{"formula": "FrGaS2 (francium gallium sulfide)", "sg": "C2/c", "case": "(001) facet, 10.9 Å film", "xc": "HSE", "calculated band gap [eV]": 3.65}
{"formula": "La5P4S", "sg": "I4/mmm", "case": "(001) facet, 14.9 Å film", "xc": "HSE", "calculated band gap [eV]": 0.00}
{"formula": "intermetallic AgCu5", "sg": "Amm2", "case": "(110) facet, 5.5 Å film", "xc": "AM05", "calculated band gap [eV]": 0.00}
{"formula": "intermetallic MgWRh2", "sg": "P4/mmm", "xc": "GGA-PBEsol", "calculated band gap [eV]": 0.00}
{"formula": "Mg2Pb3S4Se", "sg": "R-3m", "xc": "optPBE-vdW", "calculated band gap [eV]": 0.55}
{"formula": "intermetallic Ta4Mo", "sg": "I4/m", "xc": "HSE", "calculated band gap [eV]": 0.00}
{"formula": "LaIr4B4 (lanthanum iridium boride)", "sg": "P4_2/n", "case": "(001) facet, 4.0 Å film", "xc": "HSE", "calculated band gap [eV]": 0.00}
{"formula": "MnNiN2 (manganese nickel nitride)", "sg": "I-42d", "case": "(110) facet, 4.5 Å film", "xc": "HSE", "calculated band gap [eV]": 0.00}
{"formula": "KNaZnSe2 (potassium sodium zinc selenide)", "sg": "C2/c", "case": "(001) facet, 5.4 Å film", "xc": "HSE", "calculated band gap [eV]": 2.85}
{"formula": "MnSnS3 (manganese tin sulfide)", "sg": "P2_1/m", "xc": "PBEsol+DMFT", "calculated band gap [eV]": 0.00}
{"formula": "intermetallic Ti2TaMo6", "sg": "C2/m", "case": "(001) facet, 8.2 Å film", "xc": "HISS", "calculated band gap [eV]": 0.00}
{"formula": "Hf2S3", "sg": "C2/m", "case": "(010) surface, 15.9 Å film", "xc": "HSE", "calculated band gap [eV]": 0.00}